Task: estimate the AM05 result for Mg₄Ni₃ [C2/m, monoclinic].
Answer: N(E) within ~0.2 eV of E_F 0.635 states/eV per atom

Task: estimate the DFT-PBEsol result for the (001) face of δ′-dititanium nitride [I4₁/amd, tetragonal] (slab thickness = 11.0 Å).
Answer: E_surf 2.1 J/m²

Task: estimate the HSE06@PBE result for the (010) face of LaSbO₄ (lanthanum orthoantimonate) [Pbcn, orthorhombic] (slab thickness = 6.5 Å).
Answer: ionization potential 6.6 eV

Task: estimate the optB86b-vdW result for a hafnium substitutional on scandium in ScOs₂ [P6₃/mmc, hexagonal] (site fraction 1/12).
Answer: N(E) within ~0.4 eV of E_F 0.912 states/eV per atom

Task: estimate the PET-OMat-S (machine-learned potential) result for ordered Al₀.₅Ga₀.₅As₀.₅Sb₀.₅ [Pm, monoclinic].
Answer: bulk modulus B_0 53 GPa

Task: estimate the DFT-r2SCAN result for the (11-20) surface of Sc3AlN4 [R-3m] (6.2 Å film).
Answer: E_surf 2.6 J/m²

Task: estimate the DFT-PBEsol result for the (010) surface of Ge2BiSbTe5 [Cm] (6.1 Å film).
Answer: ionization potential 4.5 eV

Q: What does DFT-PBEsol give for a neutral Ta vacancy (13-fold site) in Ta5As4 [I4/m] (27-atom cell)?
A: The N(E) within ~0.4 eV of E_F is 0.460 states/eV per atom.

Q: What does SevenNet-0 (machine-learned potential) give for Ca3MgSe4 [Pm-3m]?
A: The G_H is 26.33 GPa, the polycrystalline Young's modulus (Hill) is 67.11 GPa, the maximum phonon frequency at Γ (simulation cell) is 182.9 cm-1, the mixing enthalpy with respect to Fm3̄m MgSe and Fm3̄m CaSe is 35.51 meV atom⁻¹, the ν (Hill average) is 0.274 and the longitudinal acoustic velocity (polycrystalline average) is 4.719 km s⁻¹.

Task: estimate the DFT-PBE result for a neutral vacancy on the silicon sublattice in hexagonal tungsten disilicide (27-site supercell, μ_W at the W-rich limit).
Answer: energy of formation 0.5 eV

Task: estimate the DFT-PBE result for a gallium substitutional on cadmium in ordered Mg₀.₅Cd₀.₂₅Zn₀.₂₅O [P4mm, tetragonal] (site fraction 1/4).
Answer: a-axis lattice constant 3.025 Å, c lattice constant 9.729 Å, ⟨d_NN⟩ (dopant site, 6-fold coordination) 2.137 Å and volumetric strain based on volume per atom 0.886 %

Q: What does DFT-r2SCAN give for SnGeSi₄O₁₂ [C2, monoclinic]?
A: The formation energy per atom is -2.6 eV/atom.